DFT results

## InGa2BAsP3 (Cm)
HSE06 hybrid DFT results
formation enthalpy: -0.20 eV per atom

## Ga4AlAs5 (R3m)
DFT (PBEsol) results
formation enthalpy: -0.34 eV per atom

## Sc2NiZn (Fm-3m)
r2SCAN meta-GGA results
formation enthalpy: -0.43 eV per atom

## K2NaZnF6 (I4/m)
DFT (PBEsol) results
formation enthalpy: -2.40 eV per atom

## K2Mg2PAs (P4mm)
vdW-DF3-opt2 results
remark: doubtful: it includes the strain energy of another functional's geometry
formation enthalpy: -0.72 eV per atom

## Ti2V2Ru (R-3m)
SCAN+rVV10 results
formation enthalpy: -0.26 eV per atom

## SrCaB4C4 (I422)
PBEsol+D3 results
formation enthalpy: -0.33 eV per atom

## Ti2Nb2C3N (Cmmm)
HSE06 hybrid DFT results
formation enthalpy: -1.04 eV per atom